Calculated properties

crystal, symmetry, system, functional, net magnetization [μB per atom]
V3SnO8, P2, +2.25% (100) biaxial strain, r²SCAN, 0.25
Rb2NiCl5, I4mm, -, mTASK, 0.12